DFT results

monoclinic Ga₄TeSe₂S in P2/m, sheet, 1L
functional: PBE+D3(BJ)
remark: doubtful
electron affinity: 4.12 eV

orthorhombic InGaAl₂N₄ in Pmm2, neutral gallium self-interstitial (Gaᵢ), 32-atom supercell
functional: GGA-PBEsol
largest shift of a host atom: 0.916 Å

cubic ordered In₀.₇₅Ga₀.₂₅P in P-43m
functional: PET-OMat-S (machine-learned potential)
shear modulus (Hill average): 33.64 GPa
Young's modulus (Hill average): 85.55 GPa
energy of mixing from InP and GaP in the F-43m structure: 14.27 meV/atom
Poisson's ratio (Hill average): 0.272
Vickers hardness (empirical estimate): 5.080 GPa
longitudinal speed of sound in a polycrystal: 4.896 km/s

cubic LiYCu₄ in F-43m, iron-for-copper substitution (FeCu), sublattice concentration 1/16
functional: MACE-MPA-0 (machine-learned potential)
substitution energy: 0.69 eV

hexagonal-diamond Ge in P63/mmc, (10-10) surface, 10.4 Å film, hydrogen-capped
functional: WC
remark: doubtful: it includes the strain energy of another functional's geometry
surface energy relative to the bulk and H2 molecules: 0.237 J/m²

monoclinic ZnCdSeTe in Cm
functional: GGA-PBEsol
volume: 27.9 Å³ per atom

trigonal Sn₄Ge₂SeTe₅ in P3m1
functional: GGA-PBE
lattice constant a: 4.368 Å
lattice constant c: 22.16 Å

Ge3SnSi2N8 in Pm
functional: MACE-MPA-0 (machine-learned potential)
longitudinal speed of sound in a polycrystal: 7.281 km/s
transverse speed of sound in a polycrystal: 3.750 km/s
elastic Debye temperature: 537.2 K

monoclinic Sn₃GeHfSiN₈ in Pm
functional: PET-OMat-S (machine-learned potential)
volume: 15.1 Å³ per atom

alpha-Si3N4 in P31c, C substituting for N (site 4 of 4), 1 in 16
functional: PBE0@PBE
calculated gap between filled and empty levels: 3.280 eV
largest spin moment on one atom: 0.230 μB

rhombohedral HgZn₄Se₃Te₂(11-20) surface in R3m, 6.2 Å slab
functional: GGA-PBEsol
mean distance to the nearest neighbour: 2.477 Å
distance between the film's outermost nuclei: 5.146 Å
shortest distance between two atoms: 2.381 Å

triclinic Ti₂NbAl₉ in P-1, neutral missing aluminum atom (VAl) (site 4 of 4), 24-atom supercell
functional: revPBE
density of states within about 0.4 eV of the Fermi level: 0.521 states/eV per atom